formula & symmetry & case & method & strain-induced change in total energy [meV per atom] & avg. in-plane stress (+ = tension) [GPa] \\
\hline
cadmium magnesium tin oxide CdMgSn$_2$O$_6$ & R3, No. 146 & (11$\bar{2}$0) biaxial strain, ε$_∥$ = +2.4%, ε$_⊥$ = 0 & MACE-MPA-0 (machine-learned potential) & 12.39 & 6.247 \\